Simulation summary

r2SCAN on HSE06 geometries predicts that C on Al's site next to Zn on Al's site in α-Al2O3 [R-3c] (charge +3, spin 3/2, about C3 symmetry, nucleus: O with 4 Al at 1.83 to 2.04 Å, 2.72 Å from the atom with the most spin, mean of 3 alike) (remark: a state with opposed spins is lower; the ground state is unsure; in a test radical the isotropic part was over 25% off the all-electron value) has an isotropic ¹⁷O HFCC of -1.71 MHz and a ¹⁷O anisotropic HFCC A_aniso (A∥ = A_iso + 2A_aniso) of -2.04 MHz.
HSE06 predicts that Cl on O's site next to N on O's site in monoclinic ZrO2 [P21/c] (charge +3, spin 1/2, on the O site with 3 Zr at a mean 2.09 Å and the O site with 3 Zr at a mean 2.09 Å, about C1 symmetry, nucleus: O with 1 N at 1.37 Å and 3 Zr at 2.26 to 2.29 Å, 1.37 Å from the atom with the most spin) has an isotropic ¹⁷O HFCC of -13.7 MHz, a ¹⁷O anisotropic HFCC A_aniso (A∥ = A_iso + 2A_aniso) of -24.1 MHz, an oxygen-17 quadrupole coupling constant (QCC) of -11.1 MHz, a η of 0.51, a ∫(ρ↑ − ρ↓) dV over the atom's Voronoi cell of 0.132 electrons and a site-projected net spin of s character (PAW sphere) of 0.002 electrons.
PBEsol on HSE06 geometries predicts that Y on Ge's site in rutile GeO2 [P42/mnm] (charge 0, spin 1/2, about Cs symmetry, nucleus: O with 3 Ge at 1.87 to 1.92 Å, 2.52 Å from the atom with the most spin, mean of 2 alike) has an isotropic ¹⁷O HFCC of -1.85 MHz, a ¹⁷O anisotropic HFCC A_aniso (A∥ = A_iso + 2A_aniso) of -7.35 MHz, an oxygen-17 quadrupole coupling constant (QCC) of 7.13 MHz and a ∫(ρ↑ − ρ↓) dV over the atom's Voronoi cell of 0.043 electrons.
r2SCAN on HSE06 geometries predicts that the H_i-Nb_Hf complex in m-HfO2 (charge +1, spin 1/2, about C1 symmetry, nucleus: O with 1 Nb at 2.09 Å and 3 Hf at 2.15 to 2.25 Å, 2.09 Å from the atom with the most spin) (remark: in a test radical the isotropic part was over 25% off the all-electron value) has an isotropic ¹⁷O HFCC of -4.80 MHz and a ¹⁷O anisotropic HFCC A_aniso (A∥ = A_iso + 2A_aniso) of -6.48 MHz.